Computed values

We ran GGA-PBEsol on PdSe in P4₂/m, #84 and found that its cell length a is 6.715 Å, its c lattice constant is 6.915 Å, its mass per unit volume is 7.898 g/cc and its mean nearest-neighbour distance is 2.433 Å. As measured, it has a = 6.727 Å (B34, PdS type) and a density of 7.8 g/cm³.
We ran GGA-PBEsol on Sn₂GeSiO₈ in Cmmm, #65 (-1.5% equibiaxial strain in (010)) and found that its calculated band gap is 1.79 eV.
We ran RPBE on epsilon-CoSi and found that its calculated band gap is 0.00 eV.
We ran MACE-MPA-0 (machine-learned potential) on NaLiBi₂O₆ in R3, #146 and found that its cell volume per atom is 14.2 A^3/atom.
We ran WC on Cu₂S in Pn3̄m, #224 and found that its electron band mass is 0.22 m0.
When W₃MoGeSi₇ in Cm, #8 (-1.2% equibiaxial strain in (001)) is calculated with PET-MAD-S 1.6 (machine-learned potential), the cell volume per atom is 13.3 A^3/atom.
When Cd₄Ca₄As₃PCl₄ in P6̄m2, #187 (+0.5% equibiaxial strain in (0001)) is calculated with GGA-PBE, the ε_⊥ (normal to the (0001) plane) is -0.120 %.
When Ag₃VO₄ in C2/c, #15 (ε_biax = -2.25% in the (001) plane, all other strains zero) is calculated with r²SCAN, the electron band mass is 1.31 m0.
We ran r²SCAN on Ag₇Mg in P6̄m2, #187 and found that its density of electronic states g(E) within roughly 0.2 eV on either side of the Fermi level is 0.309 states/eV per atom.
When VSnSe4 in P2/m is calculated with rev-vdW-DF2, the density of electronic states g(E) within roughly 0.4 eV on either side of the Fermi level is 0.563 states/eV per atom and the highest spin magnetic moment among all atomic sites is 0.896 Bohr magnetons.
We ran MACE-MPA-0 (machine-learned potential) on InAlO₃ in R3c, #161 (remark: without LO-TO splitting) and found that its ω_max(Γ) is 650 1/cm.
We ran GGA-PBE on M'-LuTaO₄ in P2/c, #13 and found that its hole effective mass (harmonic mean over directions) is 1.973 m0.